{"compound": "Sn(SeO3)2", "space_group": "P21/c", "system": "O vacancy, site 4e at 0.28 0.16 0.2", "method": "r2SCAN with HSE06 band edges", "unpaired electrons (charge +2)": 0.00, "unpaired electrons (charge +1)": 1, "unpaired electrons (charge 0)": 0.00, "unpaired electrons (charge -1)": 1, "unpaired electrons (charge -2)": 0.00}
{"compound": "WS2", "space_group": "P-6m2", "system": "N on S's site, site 2h at 1/3 2/3 0.08", "method": "r2SCAN+rVV10 with HSE06 band edges", "remark": "further charges may be stable", "unpaired electrons (charge 0)": 1, "unpaired electrons (charge -1)": 0.00}
{"compound": "monoclinic Al2CaO4", "space_group": "P2_1/m", "system": "N replacing O (N_O), site 2e at 0.14 0.25 0.07", "method": "r2SCAN with HSE06 band edges", "remark": "further charges may be stable", "unpaired electrons (charge +3)": 0.00, "unpaired electrons (charge +1)": 2, "unpaired electrons (charge 0)": 1, "unpaired electrons (charge -1)": 0.00}
{"compound": "Ca2B6O11", "space_group": "P21/c", "system": "C on O's site, site 4e at 0.11 0.64 0.03", "method": "r2SCAN with HSE06 band edges", "remark": "further charges may be stable", "unpaired electrons (charge +4)": 0.00, "unpaired electrons (charge +2)": 0.00, "unpaired electrons (charge +1)": 1, "unpaired electrons (charge 0)": 2, "unpaired electrons (charge -1)": 1, "unpaired electrons (charge -2)": 0.00}
{"compound": "monoclinic Ba(ClO3)2·H2O", "space_group": "C2/c", "system": "H vacancy (V_H)", "method": "r2SCAN with HSE06 band edges", "unpaired electrons (charge +1)": 0.00, "unpaired electrons (charge 0)": 1, "unpaired electrons (charge -1)": 0.00}
{"compound": "spinel Al2S4Zn", "system": "Eu replacing Zn (Eu_Zn)", "method": "r2SCAN with HSE06 band edges", "unpaired electrons (charge +1)": 6, "unpaired electrons (charge 0)": 7}
{"compound": "hexagonal AlLa3S7Zn", "space_group": "P6_3", "system": "Al vacancy (V_Al)", "method": "r2SCAN with HSE06 band edges", "remark": "further charges may be stable", "unpaired electrons (charge +3)": 0.00, "unpaired electrons (charge +2)": 1, "unpaired electrons (charge +1)": 0.00, "unpaired electrons (charge -1)": 0.00, "unpaired electrons (charge -3)": 0.00}
{"compound": "monoclinic InNbO4", "space_group": "C2/m", "system": "Ti replacing Nb (Ti_Nb)", "method": "r2SCAN with HSE06 band edges", "remark": "further charges may be stable", "unpaired electrons (charge 0)": 1, "unpaired electrons (charge -1)": 0.00}
{"compound": "brownmillerite In2O5Sr2", "space_group": "Ima2", "system": "In vacancy (V_In), site 4b at 0.25 0.56 0.03", "method": "r2SCAN with HSE06 band edges", "unpaired electrons (charge +1)": 0.00, "unpaired electrons (charge 0)": 1, "unpaired electrons (charge -1)": 0.00, "unpaired electrons (charge -2)": 1, "unpaired electrons (charge -3)": 0.00}
{"compound": "sulvanite-type Cu3S4Ta", "system": "W replacing Ta (W_Ta)", "method": "r2SCAN with HSE06 band edges", "unpaired electrons (charge +1)": 0.00, "unpaired electrons (charge 0)": 1, "unpaired electrons (charge -1)": 2}
{"compound": "epsilon-Bi2O3", "system": "Mg replacing Bi (Mg_Bi)", "method": "r2SCAN with HSE06 band edges", "unpaired electrons (charge +1)": 0.00, "unpaired electrons (charge 0)": 1, "unpaired electrons (charge -1)": 0.00}
{"compound": "Ba2HfTiO6", "space_group": "P4mm", "system": "N on O's site, site 1b at 0.5 0.5 0.96", "method": "r2SCAN with HSE06 band edges", "remark": "further charges may be stable", "unpaired electrons (charge +3)": 2, "unpaired electrons (charge +2)": 1, "unpaired electrons (charge 0)": 1, "unpaired electrons (charge -1)": 0.00}
{"compound": "tetragonal BaLa2O7Sc2", "space_group": "P4_2/mnm", "system": "Zr replacing La (Zr_La)", "method": "r2SCAN with HSE06 band edges", "unpaired electrons (charge +1)": 0.00, "unpaired electrons (charge 0)": 1, "unpaired electrons (charge -1)": 0.00}
{"compound": "triclinic Ca4N4Ti", "space_group": "P-1", "system": "Ca vacancy (V_Ca), site 2i at 0.26 0.77 0.52", "method": "r2SCAN with HSE06 band edges", "unpaired electrons (charge -1)": 1, "unpaired electrons (charge -2)": 0.00}
{"compound": "orthorhombic Ba2N8Si5", "space_group": "Pmn2_1", "system": "S replacing N (S_N), site 2a at 0 0.8 0.84", "method": "r2SCAN with HSE06 band edges", "remark": "further charges may be stable", "unpaired electrons (charge +1)": 0.00, "unpaired electrons (charge 0)": 1}
{"compound": "monoclinic MgPS2Se", "space_group": "C2/m", "system": "Cl replacing S (Cl_S)", "method": "r2SCAN+rVV10 with HSE06 band edges", "unpaired electrons (charge +1)": 0.00, "unpaired electrons (charge 0)": 1, "unpaired electrons (charge -1)": 0.00}
{"compound": "Bi7Ta3O18", "space_group": "P1", "system": "F on O's site, site 1a at 0.32 0.47 0.93", "method": "r2SCAN with HSE06 band edges", "unpaired electrons (charge +1)": 0.00, "unpaired electrons (charge 0)": 1, "unpaired electrons (charge -1)": 0.00}
{"compound": "Na3As", "space_group": "P63/mmc", "system": "N on As's site", "method": "r2SCAN with HSE06 band edges", "remark": "further charges may be stable", "unpaired electrons (charge +1)": 1, "unpaired electrons (charge 0)": 0.00}
{"compound": "cubic Mg6O8Ti", "space_group": "Fm-3m", "system": "Cl replacing O (Cl_O), site 24e at 0.23 0 0", "method": "r2SCAN with HSE06 band edges", "unpaired electrons (charge +1)": 0.00, "unpaired electrons (charge 0)": 1}
{"compound": "monoclinic BaMo3O10", "space_group": "P2_1/c", "system": "Cl replacing O (Cl_O), site 4e at 0.43 0.64 0.92", "method": "r2SCAN with HSE06 band edges", "remark": "further charges may be stable", "unpaired electrons (charge +1)": 0.00, "unpaired electrons (charge 0)": 1}
{"compound": "Ag10Si4O13", "space_group": "P-1", "system": "Si vacancy, site 2i at 0.22 0.58 0.75", "method": "r2SCAN with HSE06 band edges", "unpaired electrons (charge 0)": 2, "unpaired electrons (charge -1)": 1}
{"compound": "monoclinic Cu2O14Sr9Zn4", "space_group": "C2/m", "system": "F replacing O (F_O), site 4i at 0.08 0 0.59", "method": "r2SCAN with HSE06 band edges", "unpaired electrons (charge +1)": 0.00, "unpaired electrons (charge 0)": 1, "unpaired electrons (charge -1)": 0.00}
{"compound": "CdBe2Se3", "space_group": "Fdd2", "system": "Fe on Cd's site", "method": "r2SCAN with HSE06 band edges", "unpaired electrons (charge +1)": 5, "unpaired electrons (charge 0)": 4, "unpaired electrons (charge -1)": 3}
{"compound": "trigonal Ag2AlInO4", "space_group": "P-3m1", "system": "Ag-on-In antisite (Ag_In)", "method": "r2SCAN with HSE06 band edges", "unpaired electrons (charge +2)": 0.00, "unpaired electrons (charge +1)": 1, "unpaired electrons (charge 0)": 2, "unpaired electrons (charge -1)": 1}